First-principles data

We ran rev-vdW-DF2 on Ti2Pt3S6Se4 in P3m1, #156 and found that its average volume per atom is 19.8 Å³/atom.
When a sheet of CuCl2 (+1.2% uniaxial strain in its plane, at right angles to a shortest lattice vector) is calculated with HSE03, the calculated band gap is 2.19 eV.
When RuRhNiIr in Cmm2 is calculated with BLYP (remark: doubtful: it includes the strain energy of another functional's geometry), the E_f is 0.36 eV per atom.
When Sc4PbTe3 in Pm-3m, #221 is calculated with MACE-MPA-0 (machine-learned potential), the incompressibility is 58 GPa.
When SrMnSn in P4/nmm, #129 (at 1 GPa) is calculated with r2SCAN, the magnetization M is 0.00 Bohr magnetons per atom.
We ran PET-OMat-S (machine-learned potential) on Zr4RuNi in P4/mmm, #123 and found that its elastic tensor component C44 is 42.42 GPa, its ν (Hill average) is 0.330, its aggregate compressional wave velocity V_P is 4.929 km/s, its speed of sound (shear waves, polycrystal) is 2.485 km/s and its Debye temperature from elastic constants is 311.6 K.
When TiMo4Ge3 in I4/mmm, #139 is calculated with PET-OMat-S (machine-learned potential), the lowest q = 0 optical phonon frequency ν_opt (minus sign if imaginary) is 23.75 cm⁻¹.
We ran LDA on Sc3CoGa3Ge2 in P-62m, #189 and found that its density of electronic states g(E) within roughly 0.2 eV on either side of the Fermi level is 0.324 states/eV per atom.
We ran MACE-MPA-0 (machine-learned potential) on TiMnFePt in F-43m and found that its E_f is -0.40 eV per atom.
When HfTaS2Se2 in C2/m, #12 (-1.5% biaxial strain in the (100) plane) is calculated with r²SCAN+D3(BJ), the lattice constant a is 13.60 Å, the lattice parameter b is 3.478 Å, the c is 6.056 Å, the density is 7.422 g cm⁻³, the average nearest-neighbor distance is 2.519 Å and the minimum first-shell distance around S is 2.475 Å.
We ran rVV10 on NiTa2Se6 in C2/m, #12 (at 2 GPa) and found that its density of electronic states g(E) within roughly 0.2 eV on either side of the Fermi level is 0.205 states/eV per atom.
We ran rev-vdW-DF2 on Bi3SbSe2Te4 in Pm, #6 (-2% biaxial strain in the (010) plane) and found that its average volume per atom is 31.5 Å³/atom.
We ran PBEsol on BaSrRh2O6 in P3m1, #156 and found that its density of electronic states g(E) within roughly 0.2 eV on either side of the Fermi level is 0.572 states/eV per atom.
When Pb2HgS3 in Immm, #71 is calculated with HSE06, the calculated band gap is 0.41 eV.
When Zr2CrAg in P4/mmm, #123 (+2% biaxial strain in the (001) plane) is calculated with PBEsol (remark: doubtful), the total energy per atom referenced to zero strain is 4.648 meV atom⁻¹.
We ran HSE03+SOC on BaCuSO in Pmmm, #47 (+0.75% uniaxial strain along [001]) and found that its density of electronic states g(E) within roughly 0.2 eV on either side of the Fermi level is 0.255 states/eV per atom, its avg. Fermi velocity v_F is 6.039 10⁵ m/s, its total energy per atom referenced to zero strain is 0.148 meV atom⁻¹ and its longitudinal stress in uniaxial tension (+) or compression (−) is 0.348 GPa.